Computed values

1. Ge2 Pt1 Rh1 in Pmn2_1, Rh-site Co (CoRh), sublattice concentration 1/8: r²SCAN substitutional energy 1.19 eV
2. Ga1 Ru3 Ti2 (110) in P4/mmm, 8.6 Å thick: r²SCAN+SOC work function Φ 4.60 eV
3. ordered Mg0.4Cd0.6S0.8Se0.2 in Imm2: GGA-PBEsol effective mass of electrons 0.17 mₑ
4. La2PdO2 in I4/mmm, (100) surface, 9.9 Å film: GGA-PBEsol surface energy γ 0.88 J m⁻²
5. Cr1 Mo1 N4 W2 (11-20) in P-6m2, 7.0 Å thick: r²SCAN+rVV10 DOS near EF (about ±0.2 eV) 0.511 states/eV per atom
6. AgGa4Al3 in C2/m, (010) surface, 5.8 Å film: mBEEF (remark: doubtful: it includes the strain energy of another functional's geometry) surface energy γ 0.67 J m⁻²
7. Ta5Mo2 in I4/mmm, (100) surface, 4.8 Å film: GGA-PBEsol work function Φ 3.81 eV
8. Sc3RuPt2, (10-10) film, about 12 Å thick ({211} on the underlying cubic axes): GGA-PBEsol work function Φ 3.62 eV
9. MnRhNiGa in F-43m, neutral Ga-on-Ni antisite, 32-atom cell: GGA-PBEsol DOS near EF (about ±0.4 eV) 0.590 states/eV per atom, electron spin polarization in an energy window around EF -12.52 %, net μ_spin per cell 34.36 μB, largest on-site spin moment 3.465 μB
10. SnSTe in I41md, neutral Te-on-Sn antisite, 24-atom cell, from the pure elements: SCAN+rVV10 (remark: doubtful: it includes the strain energy of another functional's geometry) E_f 0.48 eV
11. C5 Si2 Ti2 W1 in R3m, neutral W-on-Si antisite defect (WSi) (site 1 of 2), 40-site supercell, all Δμ = 0 relative to the elemental phases: GGA-PBEsol E_f 1.29 eV
12. Co2 Ir1 Ni1, (11-20)-oriented film, approx. thickness 8 Å, Rh instead of the outermost Co: GGA-PBEsol DOS near EF (about ±0.2 eV) 1.518 states/eV per atom, electron spin polarization in an energy window around EF -37.54 %, largest on-site spin moment 1.756 μB
13. Be1 Cd4 Te5 in Cm, Te-site S (STe) (next to 1 Be), sublattice concentration 1/15: GGA-PBEsol substitutional energy -0.58 eV
14. TiNbSi in P-62m, (10-10) surface, 17.6 Å film: HSE DOS near EF (about ±0.2 eV) 0.381 states/eV per atom
15. Ca2HfO4 in Pbam, (100) surface, 5.7 Å film: r²SCAN+SOC surface energy γ 1.62 J m⁻²
16. C1 Si5 Sn2 in I-4: r²SCAN calculated band-gap energy 0.52 eV
17. ordered ZrPtGa0.5Al0.5 in P-6m2, neutral Al monovacancy (VAl), 36-site supercell, all Δμ = 0 relative to the elemental phases: r²SCAN+SOC (remark: doubtful: it includes the strain energy of another functional's geometry) E_f 2.36 eV
18. Ba1 Ga1 H1 Sn1 (11-20) in P3m1, 11.3 Å thick: GGA-PBEsol surface energy γ 0.74 J m⁻²
19. ordered Hf0.375Zr0.375Ti0.25N in Cm, neutral N monovacancy (VN) (next to 2 Hf, 2 Ti and 2 Zr), 48-atom supercell: WC DOS near EF (about ±0.4 eV) 0.370 states/eV per atom
20. Ta1 Ti2 in P6/mmm: r²SCAN atomic volume 17.4 Å3/atom
21. Cd1 Sb1 Tl1 (010) in Pnma, 9.9 Å thick: vdW-DF-C09 (remark: doubtful: it includes the strain energy of another functional's geometry) surface energy γ 0.53 J m⁻²
22. K3 N1 O3 in I4cm: HSE calculated largest gap near EF 2.033 eV, calculated E_gap (HOMO-LUMO) 1.308 eV
23. Sr2Bi2O2Se3 in C2/m, (010) surface, 8.1 Å film: HSE calculated smallest valence-to-conduction band gap at the same k-point 2.325 eV
24. C2 Hf1 Ta3 in P-3m1, Hf-site Sc (ScHf), sublattice concentration 1/6: r²SCAN DOS near EF (about ±0.4 eV) 0.499 states/eV per atom